Task: estimate the PBEsol on HSE06 geometries result for an oxygen–gallium divacancy in InGaZnO4 (IGZO) [#10] (Ga and Zn ordered in rows, charge 0, spin 1/2, on the O site with 2 Ga and 2 Zn at a mean 1.99 Å, about C1 symmetry, nucleus: Zn with 4 O at 1.96 to 1.99 Å, 1.99 Å from the atom with the most spin).
Answer: zinc-67 nuclear quadrupole coupling constant (NQCC) 8.60 MHz and atomic spin population (Voronoi partitioning) 0.018 electrons

Q: What does r2SCAN on HSE06 geometries give for a Mn substitutional on Zn in zincite (zinc oxide) (charge +2, spin 3/2, about Cs symmetry, nucleus: Zn with 4 O at 1.94 to 2.13 Å, 3.28 Å from the atom with the most spin, mean of 3 alike)?
A: The zinc-67 nuclear quadrupole coupling constant (NQCC) is 26.1 MHz and the atomic spin population (Voronoi partitioning) is 0.004 electrons.